{"formula": "ordered CdTe0.25Se0.75", "sg": "P-43m", "case": "Li_Cd", "xc": "r2SCAN+rVV10 with HSE06 band edges", "remark": "further charges may be stable", "E(0/-) - E_VBM [eV]": 0.20, "E_CBM - E(0/-) [eV]": 1.20}
{"formula": "C28H22N2O18Sm2", "sg": "P-1", "case": "V_H, crystallographic site 2i, (x, y, z) = (0.43, 0.39, 0.93)", "xc": "HSE06", "remark": "4f levels left out", "E(0/-) - E_VBM [eV]": 3.03, "E_CBM - E(0/-) [eV]": 1.03}
{"formula": "Ba4Zr3O10", "sg": "I4/mmm", "case": "Nb_Zr, at (0, 0, 0), Wyckoff 2a", "xc": "HSE06", "remark": "further charges may be stable", "E(+/0) - E_VBM [eV]": 3.88, "E_CBM - E(+/0) [eV]": 0.80, "E(0/-) - E_VBM [eV]": 4.41, "E_CBM - E(0/-) [eV]": 0.28}
{"formula": "ordered Mg0.25Cd0.5Zn0.25Se", "sg": "I-4", "case": "In_Cd, 2b site (0, 0, 0.5), under growth conditions most favorable to the defect", "xc": "r2SCAN+rVV10 with HSE06 band edges", "defect formation enthalpy with the Fermi energy at midgap [eV]": -0.26}
{"formula": "BaSbO2Cl", "sg": "Cmcm", "case": "V_Ba, at the allowed chemical potentials that minimize its formation energy", "xc": "r2SCAN with HSE06 band edges", "remark": "further charges may be stable", "defect formation energy at the valence band maximum (q = 0) [eV]": 3.42, "defect formation energy at the valence band maximum (q = -1) [eV]": 3.60, "defect formation energy at the valence band maximum (q = -2) [eV]": 4.83}
{"formula": "monoclinic zirconia", "sg": "P21/c", "case": "(Ge_Zr–La_Zr) defect complex", "xc": "HSE06", "remark": "the host may rearrange around Ge_Zr–La_Zr(+1)", "pairing energy (positive means attraction) for Ge_Zr^• + La_Zr^× → (Ge_Zr–La_Zr)^• [eV]": 0.70}
{"formula": "HfTaSn", "sg": "I4/mmm", "case": "(101)-oriented surface, top layer Hf, then Ta and, on the other side, top layer Sn, then Ta", "xc": "r2SCAN", "averaged surface energy E_surf [J m-2]": 2.24, "average isotropic surface stress (positive = tensile) [N/m]": 1.8}
{"formula": "GST124", "sg": "R3m", "case": "Te_Sb, 3a position (0, 0, 0.24), optimal growth conditions for forming this defect", "xc": "r2SCAN+rVV10 with HSE06 band edges", "remark": "further charges may be stable", "defect formation energy at the valence band maximum (q = +1) [eV]": 0.80, "defect formation energy at the valence band maximum (q = 0) [eV]": 0.94, "defect formation energy at the valence band maximum (q = -1) [eV]": 0.98}
{"formula": "Y4Si2O7S3", "sg": "I41/amd", "case": "self-trapped hole", "xc": "r2SCAN", "self-trapping energy E_ST [eV]": 0.71, "level energy relative to the VBM (E − E_VBM) [eV]": 1.50, "lattice distortion energy [eV]": 0.79}
{"formula": "Sc2S2.25Se0.75", "sg": "Fddd", "case": "configurationally random alloy", "xc": "HSE06", "theoretical electronic band gap E_g with SOC included [eV]": 1.72, "theoretical E_g (direct) [eV]": 1.81, "theoretical bowing constant of the band gap [eV]": 0.37, "band gap bowing with SOC [eV]": 0.44}
{"formula": "In2Bi", "sg": "P63/mmc", "case": "(0001)-oriented surface, top layer half a plane of In, then InBi", "xc": "r2SCAN+rVV10", "specific surface energy [J m-2]": 0.50}
{"formula": "Na2Zn2O3", "sg": "P21/c", "case": "(10-2)-oriented surface, top layer Na, then Zn", "xc": "r2SCAN", "Δz of surface Na (positive away from the slab center) [Å]": -0.03}